Relaxed structures from a DFT study of these cases:
- a Si dangling bond (backed by two Si and one O) with added SH near the interface of HfO2 on Si(001)
- a Si dangling bond (backed by two Si and one O) near the interface of HfO2 on Si(001)

They can include metastable forms and reference structures, such as a clean host or a free molecule. Learned potentials proposed many of the starting structures, and made any amorphous part.

A periodic cell (H4Hf39O90SSi104), relaxed in r2SCAN:
238
Lattice="10.8885 0 0 0 10.8885 0 -0.3885 -0.5417 31.6355" pbc="T T T"
O 1.344 9.365 0.185
O 1.233 4.201 0.288
Si 7.642 8.402 0.406
Si 0.16 10.494 0.404
Si 5.403 10.759 0.459
Si 2.417 3.086 0.551
Si 10.878 5.213 0.648
Si 5.867 4.946 0.719
Si 7.489 3.171 0.769
Si 2.378 8.3 0.863
Si 1.23 1.341 1.687
Si 9.332 9.493 1.714
Si 6.565 1.356 1.898
Si 3.997 4.113 1.932
Si 9.326 4.056 1.948
Si 6.681 6.803 1.885
Si 3.948 9.597 1.943
Si 1.111 6.767 2.03
Si 8.032 -0.009 3.146
Si 2.548 0.082 3.219
Si 10.737 2.628 3.167
Si 5.285 8.146 3.237
Si 10.612 8.183 3.248
Si 5.228 2.68 3.311
Si 2.601 5.454 3.283
Si 8.051 5.503 3.301
Si 6.673 9.525 4.548
Si 1.163 9.554 4.544
Si 9.367 1.325 4.565
Si 1.205 4.035 4.551
Si 6.638 4.09 4.59
Si 3.917 6.827 4.634
Si 3.88 1.359 4.669
Si 9.369 6.825 4.685
Si 5.295 -0.026 5.934
Si 8.01 2.709 5.922
Si 10.762 5.419 5.941
Si 2.523 8.189 5.934
Si 10.707 -0.013 5.951
Si 2.53 2.728 5.99
Si 5.275 5.441 5.967
Si 7.984 8.188 5.978
Si 6.645 1.349 7.302
Si 1.169 1.353 7.314
Si 3.91 4.085 7.338
Si 9.374 4.069 7.283
Si 1.206 6.794 7.32
Si 6.632 6.814 7.315
Si 3.915 9.518 7.29
Si 9.355 9.525 7.336
Si 2.556 -0.006 8.636
Si 8.017 5.444 8.629
Si 7.991 -0.006 8.692
Si 5.28 2.705 8.673
Si 10.714 2.72 8.666
Si 2.559 5.444 8.705
Si 10.714 8.147 8.677
Si 5.254 8.153 8.664
Si 3.89 1.339 10.022
Si 9.364 1.369 10.03
Si 1.182 4.063 10.049
Si 6.663 4.098 9.99
Si 9.356 6.772 10.037
Si 1.216 9.518 10.002
Si 6.603 9.508 10.035
Si 3.936 6.797 10.059
Si -0.128 0.007 11.349
Si 5.227 -0.02 11.393
Si 2.544 2.692 11.407
Si 8.019 2.765 11.36
Si 5.308 5.412 11.39
Si 10.722 5.425 11.418
Si 7.945 8.103 11.373
Si 2.562 8.168 11.383
Si 6.581 1.442 12.637
Si 9.357 9.508 12.595
Si 3.939 4.047 12.737
Si 1.242 6.784 12.738
Si 1.195 1.338 12.805
Si 9.366 4.073 12.806
Si 6.625 6.741 12.819
Si 3.883 9.501 12.802
Si 7.988 0.058 13.814
Si 10.688 8.159 13.968
Si 5.271 2.707 14.143
Si 2.648 5.427 14.106
Si 2.542 -0.017 14.203
Si -0.126 2.738 14.179
Si 7.997 5.38 14.217
Si 5.218 8.095 14.151
Si 6.685 9.604 15.154
Si 9.239 1.331 15.309
Si 9.47 6.773 15.42
Si 1.122 9.427 15.437
Si 1.313 4.102 15.525
Si 3.963 1.314 15.574
Si 6.598 4.029 15.617
Si 3.924 6.736 15.65
Si 8.109 8.346 16.434
Si 10.325 -0.282 16.555
Si 0.34 5.874 16.726
Si 1.983 7.628 16.669
Si 5.554 -0.01 16.752
Si 7.682 2.297 16.799
Si 2.912 2.972 16.898
Si 5.145 5.21 17.11
O 9.177 9.49 17.196
O 6.636 1.111 17.337
O 6.968 7.652 17.319
O 4.03 4.028 17.578
O 10.584 0.431 18.017
H 8.383 2.838 17.989
O 5.001 9.889 17.955
H 2.16 8.057 18.074
O -0.012 5.42 18.235
O 2.354 2.332 18.295
O 5.738 5.76 18.536
Hf 5.972 7.998 19.034
Hf 9.226 10.225 19.3
O 7.718 8.974 19.396
Hf 0.989 1.395 19.455
O 1.666 10.289 19.524
O 3.904 7.881 19.568
Hf 3.669 9.99 19.69
O 10.566 2.835 19.772
O 8.569 6.145 19.834
O 8.08 0.892 19.867
O 4.318 1.055 19.918
O 5.966 3.008 20.012
Hf 10.107 4.854 19.97
Hf 3.931 3.164 20.188
O 10.115 8.734 20.289
Hf 6.823 4.953 20.434
O 2.475 4.553 20.477
O 8.495 3.771 20.647
O 5.487 9.72 20.604
Hf 6.238 0.895 20.749
O 6.515 7.13 20.748
O 10.482 0.371 20.774
O 4.81 5.054 21.04
O 2.08 1.962 21.061
Hf 3.33 6.607 21.126
Hf 8.387 7.843 21.165
Hf 9.203 2.003 21.367
O 0.348 5.27 21.539
Hf 0.855 9.569 21.46
O 1.516 7.637 21.565
O 2.947 10.061 21.618
O 7.626 9.88 21.872
O 7.302 1.936 22.159
O 4.042 2.876 22.225
Hf 1.666 3.805 22.281
O 4.413 7.661 22.317
O 9.138 6.339 22.404
O -0.226 2.821 22.542
O 6.895 4.943 22.482
O 5.245 0.464 22.622
Hf 3.2 0.861 22.725
Hf 5.701 9.097 22.733
O 10.18 8.727 22.838
O 3.035 5.432 22.927
Hf 0.162 6.756 22.992
O 1.069 -0.26 23.245
Hf 5.014 4.524 23.211
O 7.419 7.955 23.245
O 9.215 0.763 23.376
O 2.04 2.247 23.67
Hf 8.62 9.747 23.705
Hf 7.835 5.998 24.009
Hf 0.205 1.471 24.063
Hf 6.777 1.479 24.064
O 0.871 5.034 24.052
O 1.637 7.721 24.329
O 5.998 3.242 24.376
O 6.661 10.344 24.416
O 3.304 -0.265 24.467
O 5.723 5.984 24.508
O 4.967 8.568 24.739
O 9.934 6.644 24.828
Hf 2.626 5.994 24.954
O 3.666 4.235 25.087
O 8.557 4.402 25.186
Hf 1.651 9.568 25.235
O 0.248 2.848 25.515
O 5.122 1.332 25.561
O 7.995 1.488 25.735
O 8.851 9.588 25.691
O 0.709 0.384 25.767
Hf 10.525 4.791 25.755
O 7.65 7.011 25.848
Hf 4.798 10.264 25.861
Hf 5.675 7.245 26.095
Hf 4.372 2.974 26.399
O 1.413 5.659 26.536
O 3.659 6.834 26.507
Hf 9.414 7.748 26.563
O 0.334 8.714 26.705
O 3.057 9.479 26.746
Hf 7.805 3.26 26.809
O 5.951 4.154 26.868
O 6.243 9.181 27.026
Hf 8.006 -0.153 27.286
Hf 0.461 1.795 27.331
O 2.488 2.626 27.304
O 9.778 3.352 27.33
O 9.894 5.963 27.503
O 9.817 0.459 27.846
O 4.515 0.297 27.91
O 7.119 1.684 27.997
O 6.102 6.711 28.125
Hf 2.35 6.607 28.154
O 8.891 8.862 28.213
O 1.427 0.204 28.533
O 3.69 5.166 28.577
O 4.727 2.891 28.715
O 7.84 4.298 28.712
Hf -0.073 9.698 28.678
Hf 3.114 9.914 28.734
Hf 5.865 4.842 28.843
Hf 10.071 4.578 29.004
O 1.647 8.448 28.952
O 0.507 2.905 29.088
Hf 2.49 3.538 29.114
O 1.19 5.272 29.121
O 6.965 -0.457 29.169
Hf 6.414 8.47 29.163
Hf 5.649 1.139 29.257
O 4.442 8.53 29.263
O 7.501 7.375 30.518
O 10.221 10.222 30.514
O 4.503 0.047 30.696
O 2.773 2.423 30.747
O 5.45 4.72 30.767
H 7.318 2.267 30.935
O 9.793 5.116 30.901
S 3.17 6.632 31.091
H 2.527 5.486 31.383
O 6.112 9.052 31.626

A periodic cell (H4Hf39O90SSi104), relaxed in r2SCAN:
238
Lattice="10.8885 0 0 0 10.8885 0 -0.3885 -0.5417 31.6355" pbc="T T T"
O 6.505 9.592 0.004
O 1.354 9.366 0.187
O 1.209 4.181 0.282
Si 7.648 8.403 0.417
Si 0.16 10.484 0.405
Si 5.403 10.756 0.463
Si 2.403 3.083 0.559
Si 10.866 5.204 0.641
Si 5.848 4.961 0.712
Si 7.466 3.177 0.759
Si 2.371 8.286 0.871
Si 1.222 1.334 1.689
Si 9.333 9.491 1.723
Si 6.556 1.359 1.899
Si 9.311 4.048 1.941
Si 3.987 4.119 1.925
Si 6.679 6.801 1.891
Si 3.947 9.583 1.943
Si 1.092 6.759 2.026
Si 8.025 -0.008 3.146
Si 2.539 0.068 3.216
Si 10.725 2.622 3.164
Si 5.281 8.14 3.242
Si 5.212 2.68 3.307
Si 2.587 5.451 3.278
Si 8.042 5.491 3.301
Si 10.6 8.171 3.253
Si 1.195 4.029 4.547
Si 1.155 9.543 4.544
Si 6.667 9.523 4.549
Si 9.359 1.321 4.567
Si 6.626 4.082 4.59
Si 3.907 6.82 4.633
Si 3.87 1.35 4.664
Si 9.357 6.815 4.688
Si 5.286 -0.03 5.933
Si 10.699 -0.02 5.949
Si 8 2.704 5.922
Si 10.753 5.411 5.941
Si 2.516 8.182 5.935
Si 2.52 2.72 5.986
Si 5.265 5.433 5.966
Si 7.974 8.181 5.979
Si 1.161 1.345 7.312
Si 6.636 1.342 7.302
Si 3.9 4.076 7.335
Si 9.365 4.062 7.282
Si 1.197 6.786 7.319
Si 6.622 6.807 7.314
Si 3.907 9.512 7.289
Si 9.348 9.518 7.335
Si 2.547 -0.013 8.635
Si 8.008 5.437 8.627
Si 7.983 -0.014 8.691
Si 5.271 2.698 8.671
Si 10.705 2.713 8.665
Si 2.55 5.436 8.704
Si 5.245 8.147 8.663
Si 10.706 8.139 8.677
Si 3.882 1.332 10.021
Si 9.356 1.361 10.028
Si 1.174 4.055 10.048
Si 6.655 4.091 9.988
Si 9.348 6.764 10.035
Si 1.209 9.51 10
Si 6.594 9.5 10.034
Si 3.927 6.789 10.056
Si -0.136 0 11.347
Si 5.219 -0.028 11.391
Si 2.536 2.685 11.405
Si 8.01 2.758 11.357
Si 5.299 5.404 11.388
Si 10.714 5.417 11.416
Si 7.937 8.095 11.371
Si 2.554 8.16 11.381
Si 6.574 1.434 12.634
Si 9.348 9.501 12.593
Si 3.931 4.039 12.735
Si 1.234 6.775 12.735
Si 1.187 1.33 12.803
Si 9.358 4.064 12.804
Si 6.617 6.733 12.817
Si 3.876 9.492 12.8
Si 7.98 0.051 13.813
Si 10.68 8.151 13.964
Si 5.263 2.698 14.141
Si 2.64 5.418 14.104
Si 5.21 8.087 14.15
Si 2.535 -0.026 14.199
Si -0.135 2.73 14.177
Si 7.988 5.371 14.214
Si 6.678 9.596 15.153
Si 9.23 1.323 15.309
Si 9.464 6.764 15.416
Si 1.115 9.419 15.432
Si 1.306 4.092 15.522
Si 3.956 1.303 15.571
Si 6.589 4.02 15.614
Si 3.916 6.727 15.649
Si 8.104 8.337 16.43
Si 10.319 10.598 16.551
Si 0.334 5.866 16.721
Si 1.975 7.621 16.667
Si 5.546 -0.019 16.75
Si 7.672 2.289 16.799
Si 2.905 2.96 16.895
Si 5.136 5.2 17.105
O 9.173 9.48 17.193
O 6.625 1.103 17.337
O 6.966 7.641 17.318
O 4.023 4.016 17.577
O 10.581 0.42 18.015
H 8.371 2.835 17.988
O 4.993 9.878 17.955
H 2.147 8.055 18.071
O -0.019 5.41 18.23
O 2.349 2.317 18.293
O 5.732 5.749 18.532
Hf 5.965 7.988 19.028
Hf 9.224 10.211 19.295
O 7.711 8.966 19.394
Hf 0.986 1.381 19.453
O 1.659 10.275 19.526
O 3.897 7.867 19.566
Hf 3.661 9.976 19.689
O 10.565 2.823 19.774
O 8.563 6.135 19.829
O 8.078 0.878 19.861
O 4.314 1.04 19.918
O 5.961 2.994 20.005
Hf 10.1 4.844 19.962
Hf 3.928 3.149 20.186
O 10.109 8.721 20.289
Hf 6.816 4.941 20.423
O 2.469 4.537 20.474
O 8.49 3.759 20.64
O 5.478 9.704 20.603
Hf 6.236 0.875 20.743
O 6.507 7.119 20.741
O 10.478 0.358 20.773
O 4.803 5.038 21.035
O 2.076 1.947 21.061
Hf 3.325 6.591 21.122
Hf 8.377 7.831 21.16
Hf 9.2 1.992 21.362
O 0.338 5.258 21.532
Hf 0.849 9.556 21.462
O 1.511 7.624 21.565
O 2.941 10.05 21.62
O 7.613 9.876 21.873
O 7.299 1.922 22.147
O 4.044 2.857 22.225
Hf 1.654 3.79 22.275
O 4.406 7.647 22.315
O 9.13 6.33 22.4
O -0.235 2.805 22.546
O 6.889 4.944 22.47
O 5.242 0.45 22.623
Hf 3.196 0.851 22.725
Hf 5.691 9.086 22.732
O 10.171 8.716 22.835
O 3.033 5.409 22.922
Hf 0.152 6.743 22.988
Hf 5.018 4.504 23.208
O 7.408 7.946 23.239
O 1.062 -0.276 23.251
O 9.206 0.752 23.377
O 2.032 2.233 23.667
Hf 8.613 9.736 23.703
O 0.86 5.018 24.04
Hf 7.825 5.989 24.002
Hf 0.201 1.454 24.069
Hf 6.776 1.47 24.052
O 1.631 7.706 24.329
O 6.041 3.244 24.355
O 6.654 10.336 24.425
O 3.297 -0.274 24.471
O 5.706 5.976 24.503
O 4.957 8.566 24.737
O 9.923 6.631 24.821
Hf 2.623 5.97 24.935
O 3.662 4.206 25.092
O 8.547 4.392 25.175
Hf 1.653 9.553 25.241
O 0.252 2.83 25.523
O 5.104 1.346 25.552
O 7.991 1.474 25.73
Hf 10.509 4.769 25.746
O 8.859 9.578 25.688
O 0.709 0.366 25.776
O 7.636 7.006 25.838
Hf 4.802 10.269 25.857
Hf 5.659 7.239 26.089
Hf 4.336 2.958 26.433
O 1.394 5.641 26.507
O 3.642 6.819 26.489
Hf 9.403 7.731 26.555
O 0.336 8.682 26.72
Hf 7.777 3.252 26.791
O 3.067 9.464 26.75
O 5.922 4.143 26.862
O 6.244 9.185 27.02
Hf 8.001 -0.154 27.275
Hf 0.452 1.783 27.345
O 2.466 2.629 27.347
O 9.754 3.327 27.322
O 9.871 5.942 27.486
O 4.505 0.302 27.909
O 9.816 0.434 27.852
O 7.101 1.679 27.983
Hf 2.3 6.584 28.113
O 6.096 6.711 28.117
O 8.868 8.837 28.211
O 1.428 0.174 28.54
O 3.661 5.178 28.573
O 4.72 2.899 28.744
O 7.818 4.291 28.697
Hf -0.073 9.675 28.681
Hf 3.123 9.894 28.737
Hf 5.844 4.841 28.836
Hf 10.032 4.557 28.997
O 1.668 8.421 28.958
O 0.476 2.889 29.102
O 1.14 5.258 29.081
O 6.971 -0.45 29.168
Hf 2.453 3.556 29.156
Hf 6.466 8.469 29.15
Hf 5.642 1.137 29.262
O 4.484 8.535 29.297
O 7.519 7.382 30.527
O 10.213 10.193 30.513
O 4.506 0.045 30.7
H 3.972 7.303 30.71
O 2.754 2.402 30.754
O 5.458 4.78 30.766
H 7.295 2.263 30.925
O 9.774 5.101 30.894
S 3.032 6.448 31.181

A periodic cell (H4Hf39O90SSi104), relaxed in HSE06:
238
Lattice="10.8885 0 0 0 10.8885 0 -0.3885 -0.5417 31.6355" pbc="T T T"
O 6.559 9.649 0.103
O 1.394 9.394 0.209
O 1.226 4.191 0.327
Si 0.191 10.498 0.422
Si 7.671 8.438 0.453
Si 2.417 3.093 0.593
Si 5.487 10.827 0.558
Si 5.877 4.974 0.738
Si 0 5.222 0.664
Si 7.501 3.203 0.823
Si 2.411 8.319 0.896
Si 1.238 1.349 1.721
Si 9.371 9.509 1.752
Si 4.013 4.13 1.946
Si 6.7 6.823 1.91
Si 6.618 1.401 1.999
Si 9.341 4.081 1.984
Si 1.125 6.783 2.04
Si 3.983 9.624 1.97
Si 8.079 0.006 3.197
Si 2.562 0.089 3.244
Si 10.749 2.643 3.194
Si 2.615 5.47 3.293
Si 8.061 5.521 3.328
Si 5.305 8.164 3.262
Si 10.634 8.187 3.275
Si 5.235 2.714 3.354
Si 9.397 1.343 4.607
Si 1.224 4.05 4.565
Si 6.65 4.115 4.62
Si 3.932 6.841 4.649
Si 6.695 9.539 4.572
Si 1.181 9.561 4.566
Si 3.89 1.373 4.692
Si 9.381 6.84 4.71
Si 5.309 -0.013 5.948
Si 8.021 2.723 5.942
Si 10.731 -0.004 5.977
Si 2.54 2.741 6.008
Si 10.775 5.428 5.953
Si 5.285 5.46 5.989
Si 2.538 8.197 5.95
Si 7.997 8.201 6
Si 1.186 1.364 7.333
Si 6.655 1.36 7.314
Si 9.387 4.081 7.294
Si 1.217 6.803 7.33
Si 6.643 6.828 7.332
Si 3.929 9.529 7.299
Si 3.92 4.096 7.35
Si 9.369 9.537 7.353
Si 2.569 0.001 8.645
Si 8.027 5.452 8.635
Si 7.999 0.004 8.7
Si 5.288 2.713 8.68
Si 10.721 2.728 8.674
Si 2.567 5.452 8.713
Si 5.262 8.165 8.673
Si 10.724 8.153 8.685
Si 3.9 1.346 10.026
Si 9.371 1.378 10.034
Si 6.671 4.106 9.991
Si 9.364 6.779 10.04
Si 1.225 9.525 10.003
Si 6.609 9.518 10.039
Si 1.189 4.071 10.052
Si 3.942 6.805 10.061
Si -0.124 0.012 11.345
Si 5.232 -0.015 11.394
Si 2.547 2.695 11.402
Si 8.023 2.772 11.358
Si 5.312 5.417 11.385
Si 10.726 5.429 11.417
Si 7.949 8.107 11.368
Si 2.566 8.174 11.38
Si 6.585 1.448 12.63
Si 9.358 9.512 12.586
Si 3.942 4.049 12.724
Si 1.245 6.787 12.73
Si 1.197 1.341 12.796
Si 9.37 4.077 12.8
Si 6.628 6.746 12.81
Si 3.885 9.505 12.796
Si 7.987 0.059 13.802
Si 10.687 8.161 13.951
Si 5.27 2.71 14.128
Si 2.648 5.425 14.09
Si 5.218 8.095 14.138
Si 2.541 -0.016 14.19
Si -0.126 2.739 14.167
Si 7.996 5.383 14.203
Si 6.68 9.606 15.14
Si 9.239 1.329 15.292
Si 9.468 6.779 15.401
Si 1.118 9.426 15.416
Si 1.313 4.103 15.506
Si 3.961 1.317 15.553
Si 6.593 4.033 15.595
Si 3.922 6.73 15.627
Si 8.106 8.35 16.416
Si 10.321 10.602 16.539
Si 1.98 7.622 16.638
Si 5.545 -0.007 16.734
Si 0.334 5.874 16.7
Si 7.674 2.297 16.768
Si 2.909 2.971 16.878
Si 5.139 5.208 17.088
O 9.174 9.489 17.181
O 6.627 1.116 17.304
O 6.97 7.666 17.311
O 4.025 4.027 17.55
O 4.99 9.904 17.946
O 10.585 0.419 18.002
H 8.369 2.835 17.961
H 2.167 8.052 18.04
O -0.03 5.419 18.205
O 2.349 2.324 18.269
O 5.733 5.758 18.512
Hf 5.969 7.997 19.02
Hf 9.225 10.216 19.284
Hf 0.99 1.387 19.435
O 7.717 8.966 19.398
O 1.663 10.286 19.517
O 3.899 7.882 19.559
Hf 3.666 9.987 19.687
O 10.567 2.827 19.763
O 8.569 6.138 19.839
O 8.077 0.873 19.861
O 4.312 1.051 19.933
Hf 10.103 4.847 19.941
O 5.955 2.999 20.02
Hf 3.927 3.16 20.194
O 10.105 8.734 20.288
Hf 6.817 4.949 20.425
O 2.47 4.552 20.477
O 8.493 3.763 20.618
O 5.48 9.716 20.596
Hf 6.235 0.884 20.746
O 6.51 7.119 20.726
O 10.482 0.367 20.754
O 2.078 1.966 21.043
O 4.802 5.046 21.032
Hf 3.325 6.6 21.118
Hf 8.376 7.834 21.156
Hf 9.202 1.999 21.344
O 0.328 5.261 21.523
Hf 0.843 9.56 21.45
O 1.504 7.629 21.561
O 2.931 10.064 21.61
O 7.602 9.873 21.881
O 7.311 1.918 22.146
O 4.031 2.872 22.225
Hf 1.646 3.797 22.268
O 4.405 7.656 22.303
O 9.124 6.341 22.408
O -0.238 2.804 22.535
O 6.886 4.954 22.467
O 5.241 0.463 22.619
Hf 3.194 0.863 22.711
Hf 5.688 9.09 22.73
O 10.165 8.72 22.831
O 3.031 5.419 22.92
Hf 0.145 6.746 22.984
O 1.057 -0.28 23.248
Hf 5.015 4.514 23.206
O 7.403 7.95 23.24
O 9.211 0.746 23.379
O 2.021 2.234 23.649
Hf 8.605 9.735 23.7
Hf 6.77 1.479 24.05
O 0.855 5.023 24.035
Hf 7.818 5.993 24.007
Hf 0.196 1.457 24.06
O 6.035 3.247 24.339
O 1.621 7.7 24.325
O 6.64 10.345 24.423
O 3.299 -0.268 24.456
O 5.708 5.978 24.504
O 4.96 8.563 24.733
O 9.914 6.625 24.822
Hf 2.613 5.965 24.931
O 3.663 4.21 25.091
O 8.54 4.394 25.182
Hf 1.642 9.56 25.207
O 0.238 2.827 25.518
O 5.101 1.356 25.561
O 7.975 1.477 25.733
Hf 10.497 4.766 25.745
O 8.836 9.572 25.685
O 0.713 0.375 25.763
O 7.628 7.001 25.848
Hf 4.811 10.273 25.834
Hf 5.652 7.238 26.095
Hf 4.325 2.963 26.443
O 1.389 5.623 26.503
O 3.633 6.805 26.492
Hf 9.403 7.732 26.548
O 0.32 8.703 26.695
O 3.07 9.447 26.704
Hf 7.774 3.255 26.805
O 5.917 4.135 26.874
O 6.223 9.174 27.018
Hf 8.005 -0.145 27.273
Hf 0.451 1.784 27.337
O 9.756 3.336 27.322
O 2.459 2.625 27.354
O 9.88 5.944 27.49
O 9.821 0.43 27.85
O 4.497 0.29 27.913
O 7.126 1.684 27.999
Hf 2.282 6.545 28.108
O 6.055 6.717 28.14
O 8.878 8.838 28.207
O 1.426 0.16 28.526
O 3.651 5.156 28.586
O 4.716 2.888 28.745
O 7.814 4.303 28.695
Hf -0.087 9.672 28.681
Hf 3.094 9.868 28.654
Hf 5.829 4.832 28.851
O 1.661 8.392 28.914
Hf 10.026 4.554 29.005
O 6.982 -0.454 29.141
O 0.468 2.88 29.098
O 1.139 5.237 29.097
Hf 2.442 3.535 29.175
Hf 6.459 8.478 29.152
Hf 5.646 1.125 29.263
O 4.497 8.629 29.37
O 10.246 10.189 30.526
O 7.504 7.429 30.555
H 3.956 7.383 30.696
O 4.668 0.185 30.824
O 2.738 2.401 30.778
O 5.48 4.754 30.784
O 9.798 5.089 30.909
H 7.343 2.266 31.002
S 3.063 6.493 31.193
